Calculated properties

When CdBe4SSe4 [I-4m2] is calculated with DFT (PBEsol), the effective mass of electrons is 0.47 m_0.

When GaAl6Sb4As3 [#160] is calculated with DFT (r2SCAN), the effective mass of electrons is 0.12 m_0.

We ran MVS on CdAl4As4S [R3m] and found that its effective mass of electrons is 0.35 m_0.

We ran rev-vdW-DF2 on N2Se3O [#9] (remark: doubtful) and found that its effective mass of electrons is 2.77 m_0.

When K2PtTe2 [#36] is calculated with TM, the effective mass of electrons is 0.50 m_0.

When InGaAl2SbAs3 [#8] is calculated with TASK, the effective mass of electrons is 0.10 m_0.

When Y5ScWO12 [#1] is calculated with DFT (PBEsol) (remark: doubtful), the effective mass of electrons is 3.59 m_0.

When RaSnF6 [#148] is calculated with TASK, the effective mass of electrons is 0.77 m_0.

When NaMgSb [#216] is calculated with DFT-LDA, the effective mass of electrons is 0.10 m_0.

We ran DFT (PBEsol) on Sn2OFI [#67] and found that its effective mass of electrons is 0.26 m_0.

When MgCd3SeTe3 [#160] is calculated with DFT (r2SCAN), the effective mass of electrons is 0.12 m_0.

We ran DFT (PBEsol) on Sr2MgBN3 [#123] and found that its effective mass of electrons is 0.18 m_0.

We ran DFT (r2SCAN) on LiAg3TiSeS3 [#160] and found that its effective mass of electrons is 1.80 m_0.

We ran r2SCAN+rVV10+SOC on ScSeCl [Pmmn] and found that its effective mass of electrons is 1.89 m_0.

We ran rVV10 on Ta2W2O11 [#166] and found that its effective mass of electrons is 0.71 m_0.

When Pb3ZrTi2O9 [P4mm] is calculated with DFT (r2SCAN), the effective mass of electrons is 0.92 m_0.

We ran rMS-RPBEl on GaAl4N5 [#82] (remark: doubtful) and found that its effective mass of electrons is 0.37 m_0.

We ran r2SCAN+D3(BJ) on Al3InO4Cl4 [#42] and found that its effective mass of electrons is 0.48 m_0.

When Cs2HSeI [#11] is calculated with DFT-LDA, the effective mass of electrons is 0.34 m_0.

When Zr2N2O [#139] is calculated with DFT (PBEsol) (remark: doubtful), the effective mass of electrons is 0.32 m_0.

We ran DFT (r2SCAN) on Al2AsSbO8 [#65] and found that its effective mass of electrons is 0.32 m_0.

We ran DFT (PBEsol) on Sc3AuO6 [#2] and found that its effective mass of electrons is 1.71 m_0.

When potassium tellurate [#139] is calculated with TASK, the effective mass of electrons is 0.86 m_0.

When Mg2Ga3AlO8 [#160] is calculated with AM05, the effective mass of electrons is 0.30 m_0.